Calculated properties

r²SCANh gives La$_{4}$B$_{3}$N$_{6}$ [C2/m] a heat of formation of -1.4 eV per atom.